Computed values

When HO2⁻ attack on the Ti-N bond of Ti(OH)3-NH2 in water, with the O-O bond of HO2⁻ kept intact (cluster model of an oxidised Ti nitride surface) (3 further explicit waters, etchant at 1 mol/L, a path on which the metal first binds the new group) is calculated with ωB97M-V/C-PCM//B3LYP-D4 (remark: this method missed its lab check; the metal has fewer neighbors than in many solids, so may react far more easily than its film; the metal may hold too few waters; ωB97M-V's barriers on metals are below measured ones), the Gibbs energy barrier at 25 °C (largest rise from the reactants or any minimum reached first) is 26.2 kJ/mol and the log10 of the Eyring rate per bond in s⁻¹ (25 °C, 1 mol/L of etchant) is 8.2.
We ran PBEsol on HSE06 geometries on an N vacancy (charge +1; 1.5 Å into the GaN from the interface at the Ga face (0001) of GaN; nearest its centre are O at 0.1 Å, Ga at 2.0 Å and Ga at 2.0 Å) in a stack of GaN(0001) with an overlayer of Al2O3 (remark: atoms' shifts narrowly missed their lab check; one small model of the interface; the glass has partly ordered; includes a wider rearrangement of the stack; atoms move off their sites) and found that its initial-state O 1s binding-energy shift caused by the defect (one atom 0.1 Å from the defect's centre) is 1.50 eV, its initial-state Ga 2p binding-energy shift caused by the defect (one atom 2.0 Å from the defect's centre, the lower in value of 2 sorts there) is 0.42 eV, its initial-state Ga 2p binding-energy shift caused by the defect (one atom 2.0 Å from the defect's centre, the higher in value of 2 sorts there) is 0.52 eV, its initial-state Ga 2p binding-energy shift caused by the defect (mean over 2 atoms 2.1 Å from the defect's centre) is 0.44 eV, its initial-state O 1s binding-energy shift caused by the defect (one atom 3.1 Å from the defect's centre) is 0.08 eV and its initial-state N 1s binding-energy shift caused by the defect (one atom 3.1 Å from the defect's centre, the lower in value of 2 sorts there) is 0.15 eV.
When a pair made of Ge replacing Al and Y replacing Al (Ge_Al–Y_Al) in wurtzite AlN in P63mc (charge +1, atom: N with 1 Ge at 1.84 Å, 2 Al at 1.88 to 1.90 Å and 1 Y at 2.19 Å, 1.8 Å from the defect) is calculated with r2SCAN ΔSCF (remark: such values missed their lab check), the core-level N 1s binding-energy shift (relative to the perfect crystal) is 0.67 eV, the initial-state part of the N 1s shift (relative to the perfect crystal) is 0.88 eV and the final-state (screening) part of the N 1s shift (relative to the perfect crystal) is -0.21 eV.
When gaseous Ir(NH2)2F4 is calculated with PBE0-D3(BJ)//ωB97X-D3(BJ) (remark: the doublet is spin-contaminated, so the true gap may be twice this; strong spin-orbit coupling is left out), the energy of the doublet relative to the quartet is 28.6 kJ/mol.
When an O atom (bonded to 3 In and 1 Zn at 2.08 to 2.30 Å) in In-Ga-Zn oxide (amorphous, 5:1:6 metal atomic ratio) (defect-free, quenched sample 5) is calculated with LAK on r2SCAN geometries (remark: such values missed their lab check; a learned potential made the glass), the quadrupole coupling C_Q of ¹⁷O is 3.97 MHz.
We ran HISS on N replacing O (N_O) in baddeleyite (ZrO2) (on the O site with 3 Zr neighbours at a mean 2.09 Å, net spin 0 μB at charge +3 and 1 μB at charge +2, in a metastable form at charge +2) (remark: one charge is never the lowest (negative U); the spin is unsure; a lower electronic state was found; from an extrapolated curve; such values missed their lab check) and found that its relaxation energy (charge +2, from the geometry of charge +3) is 4.77 eV.
When SiH3CH3(a) → SiH2CH3(a) + H(a) on Si-terminated NbSi2(10-12) predosed to a coverage of 16.9 Nb atoms/nm² (1.53 nm² cell) is calculated with harmonic transition-state theory on rev-vdW-DF2 (remark: this method missed its lab check on clean surfaces' barriers; the surface itself rearranges; the layer rearranges into a lower form than its reference; an adsorbed state may be short-lived; the layer is metastable; no saddle, as the path falls straight to the products; may be too fast, as any rise to the separated fragments isn't counted), the log10 of the backward rate constant in s⁻¹ (300 °C, per site at unit coverages) is 4.4.
We ran PBEsol on HSE06 geometries on Cr on In's site in bixbyite In2O3 in Ia-3 (charge +2, spin 1/2, on the In site with 6 O at a mean 2.19 Å, about C2 symmetry, nucleus: In with 6 O at 2.09 to 2.37 Å, 3.86 Å from the atom with the most spin, mean of 2 alike) (remark: the isotropic part lacks core polarization) and found that its isotropic ¹¹⁵In hyperfine coupling a is 29.7 MHz and its axial ¹¹⁵In hyperfine coupling b (A∥ = a + 2b) is 0.83 MHz.
When gaseous Te(vinyl) (name: vinyltellurium) is calculated with G0W0@ωB97X-D3(BJ)//ωB97X-D3(BJ) (remark: not checked against measurements), the binding energy of occupied level 1 (counted from the highest, with levels of like energy grouped) is 8.0 eV, the binding energy of occupied level 2 (counted from the highest, with levels of like energy grouped) is 8.4 eV, the binding energy of occupied level 3 (counted from the highest, with levels of like energy grouped) is 8.9 eV, the binding energy of occupied level 4 (counted from the highest, with levels of like energy grouped) is 10.9 eV, the binding energy of occupied level 5 (counted from the highest, with levels of like energy grouped) is 11.4 eV and the binding energy of occupied level 6 (counted from the highest, with levels of like energy grouped) is 14.6 eV.
We ran r2SCAN with half a core hole on an O atom (neighbours Ga at 1.91 Å (which has 4 O), Ga at 1.93 Å (5 O), In at 2.05 Å (5 O); 1.44 Å from the defect) at an O vacancy (charge +2; the missing O was bonded to 1 In and 2 Ga; nearest metals Ga at 1.7 Å, Ga at 2.0 Å, In at 2.5 Å, Ga at 3.0 Å and Ga at 3.0 Å) in indium gallium oxide (amorphous, 1 In per 2 Ga) (1 eV broadening, energy scale calibrated to ZnO's measured peak) (remark: not checked against measurements; a learned potential made the glass) and found that its peak cross-section of the O K-edge absorption (1st of 4 peaks) is 1.19 Mb, its peak cross-section of the O K-edge absorption (2nd of 4 peaks) is 1.12 Mb, its peak cross-section of the O K-edge absorption (3rd of 4 peaks) is 0.85 Mb and its peak cross-section of the O K-edge absorption (4th of 4 peaks) is 0.48 Mb.
We ran PBE0-D3(BJ)/SMD//B3LYP-D4 on B–O bond cleavage in B(OH)2-OSi(OH)3 (a borosilicate glass cluster model) by OH⁻ in aqueous solution (no further explicit waters, etchant at 1 mol/L, associative path) (remark: this method missed its lab check; with so few waters the barrier may be far off) and found that its Gibbs energy barrier at 25 °C (largest rise from the reactants or any minimum reached first) is 56.4 kJ/mol and its log10 of the Eyring rate per bond in s⁻¹ (25 °C, 1 mol/L of etchant) is 2.9.
When the gas-phase protonolysis Ti(CH3CH(CH3)O)4 + N2H4 → Ti(CH3CH(CH3)O)3(NH2NH) + CH3CH(CH3)OH is calculated with r2SCAN-D4//ωB97X-D3(BJ) (remark: the same calculation in ωB97M-V missed its lab check on activation energies; the saddle lies below the separated products), the activation enthalpy at 298 K (from separated reactants, singlet path) is 18.4 kJ/mol.
When the reaction O-H* + Hf(NEtMe)4 → O-Hf(NEtMe)3* + HNEtMe (first ligand exchange) on chlorinated α-Al2O3 (0001) surface with 5.1 terminal Cl and 5.1 bridging OH groups per square nanometre (1.37 nm² cell) is calculated with r2SCAN+rVV10 (remark: other bonds change too), the zero-point correction to the activation barrier (from an intermediate) is -0.03 eV, the zero-point correction to the transition-state energy (relative to the separated reactants) is -0.04 eV and the zero-point correction to the reaction energy (from the separated reactants to the separated products) is 0.03 eV.
We ran DD-PBE0 on HSE06 geometries on Mo replacing Ti (Mo_Ti) in tetragonal SrTiO3 (charge 0, spin 1, about C4h symmetry, nucleus: Ti with 6 O at 1.88 to 1.99 Å, 3.9 Å from the atom with the most spin, mean of 2 alike) (remark: hardly checked against measurements for such a metal; some of the distortion may be the host's own; the orbital term is left out, and may be large) and found that its axial ⁴⁷Ti hyperfine coupling b (A∥ = a + 2b) is -0.31 MHz.
We ran transition-state theory with Eckart tunneling on PW6B95-D3(BJ)//ωB97X-D3(BJ) on the gas-phase abstraction reaction of F atoms with Ga(CH3)3 to give Ga(CH2)(CH3)2 and HF (remark: in ωB97M-V at 300 °C it's limited by collisions, so only an upper bound; overstated, as the saddle lies below the reactants; the pair may be trapped as a complex) and found that its log10 of the rate constant in cm³ molecule⁻¹ s⁻¹ (100 °C, high-pressure limit) is -9.3, its log10 of the rate constant in cm³ molecule⁻¹ s⁻¹ (200 °C, high-pressure limit) is -9.2, its log10 of the rate constant in cm³ molecule⁻¹ s⁻¹ (300 °C, high-pressure limit) is -9.2 and its log10 of the rate constant in cm³ molecule⁻¹ s⁻¹ (400 °C, high-pressure limit) is -9.1.
When Mn on Ga's site next to Zn on Ga's site in wurtzite GaN in P63mc (charge +1, spin 1, about Cs symmetry, nucleus: N with 1 Mn at 1.75 Å, 2 Ga at 2.02 Å and 1 Zn at 2.18 Å, 1.75 Å from the atom with the most spin) is calculated with HSE06, the isotropic ¹⁴N hyperfine coupling a is -3.23 MHz, the axial ¹⁴N hyperfine coupling b (A∥ = a + 2b) is -2.53 MHz, the quadrupole coupling eQVzz/h of ¹⁴N is 1.27 MHz, the field-gradient asymmetry η is 0.32, the net spin on the atom (in its Voronoi cell) is -0.068 electrons and the net s spin on the atom (in its PAW sphere) is -0.004 electrons.
We ran optB88-vdW on rev-vdW-DF2 geometries on an ordered monolayer of the alkyne C10H18 (Ge-H* + R-C≡CH → Ge-CH=CHR*, R = octyl) on Ge(111) surface whose outermost atoms are each bonded to one terminal H (3.61 molecules per nm², 1 per cell) (remark: not checked against measurements) and found that its reaction energy per molecule (from the uncoated surface and the gas, negative if favourable) is -2.77 eV.
When a Ge DB (Si3≡Ge•) near the relaxed-Si0.75Ge0.25(001)/SiO2 interface (0.5 Å into the Si0.75Ge0.25 from interface 2, total charge 0, reaction: Ge• + HCl → Ge-Cl + H) is calculated with HSE06 (remark: one path at one site in one model; not checked against measurements), the reaction energy from separated reactants to separated products is 1.38 eV.
We ran r2SCAN on N_Se at the Se core of the 30° Shockley partial dislocation in Se1 Zn1 in F-43m (Burgers vector 1/6⟨112⟩, line along ⟨110⟩, glide plane (111), lowest core structure found, one defect per 16.0 Å of line) (remark: this method missed its lab check in Si; includes the potential of a charged line, which depends on the cell) and found that its binding energy to the dislocation (positive if they attract, Fermi level 0.59 eV above the valence band) is 0.58 eV and its binding energy to the dislocation (positive if they attract, Fermi level 1.77 eV above the valence band) is -0.19 eV.
We ran r2SCAN+rVV10 on a free-standing (110) film of 8 cation layers cut from monoclinic (P21/c) Hf0.5Zr0.5O2 (Hf and Zr in alternate planes, with 3 NH3 taken up on each face per 38 Å² cell) (remark: not checked against measurements; some molecules are loosely bound and turn easily; sensitive to the arrangement of H) and found that its magnitude of the difference between its faces' vacuum levels is 0.05 eV and its change in ionisation energy from the bare film (from the bulk band edge, mean of both faces) is -0.61 eV.
We ran r2SCAN on the oxygen vacancy (V_O) close to the interface of ZnO(11-20) with amorphous Al2O3 (1.7 Å into the amorphous Al2O3 from interface 1, total charge 0, reaction: the O vacancy + H2 → 2 H on its cations) (remark: one path at one site in one model; the products have a lower arrangement; only H's modes are counted, with one too many at the saddle; not checked against measurements) and found that its zero-point correction to the forward barrier (with hydrogen) is -0.159 eV, its zero-point correction to the forward barrier (with deuterium) is -0.112 eV, its zero-point correction to the reverse barrier (with hydrogen) is -0.133 eV, its zero-point correction to the reverse barrier (with deuterium) is -0.094 eV, its zero-point correction to the reaction energy (with hydrogen) is -0.026 eV and its zero-point correction to the reaction energy (with deuterium) is -0.018 eV.
We ran r2SCAN ΔSCF on Sc on Ga's site in CuAu-I ordered InGaAs2 in P-4m2 (In and Ga in alternate (001) planes (the real alloy is mostly random), charge 0, atom: As with 1 Ga at 2.45 Å, 1 Sc at 2.62 Å and 2 In at 2.62 Å, 2.6 Å from the defect) (remark: such values missed their lab check; one k-point can split like atoms by about 0.3 eV) and found that its core-level As 3d binding-energy shift (relative to the perfect crystal) is -0.28 eV, its initial-state part of the As 3d shift (relative to the perfect crystal) is -0.36 eV and its final-state (screening) part of the As 3d shift (relative to the perfect crystal) is 0.08 eV.
When an extra Co atom in amorphous Hf2Si2O5N2 (charge +3, mean over cells' lowest sites) is calculated with r2SCAN (remark: this method missed its lab check; a learned potential made the glass; charge or spin leaves the guest in some cells), the distance from Co to its nearest atom is 1.94 Å.
We ran HSE06 on interstitial Fe in monoclinic HfO2 in P21/c (in its lowest form at each charge) (remark: not checked against measurements) and found that its transition level above valence band (+2/+1) is 3.45 eV, its pressure coefficient of the transition level's height above the valence band (+2/+1) is -3 meV/GPa and its pressure coefficient of the transition level's depth below the conduction band (+2/+1) is 4 meV/GPa.